Computed values

1L H-WTe2 on polar 1L CuInP2S6, √3×√3 on 1×1 cells, rotated by 30°, the polar layer strained to fit, the polar layer's dipole away from H-WTe2, which lies on its side without the Cu | rev-vdW-DF2 (remark: not checked against measurements) | electrostatic potential step ΔV (upper minus lower vacuum) -0.294 V
pristine Au(111), ordered monolayer of the sulfonic acid C18H38O3S (R-SO3H → RSO3* + ½ H2, R = octadecyl), packing density 4.58 molecules/nm², 1 per supercell | rev-vdW-DF2 (remark: this kind of calculation missed its lab check; such changes were mostly too negative; without the herringbone reconstruction) | change in work function after coating (Δφ) -1.43 eV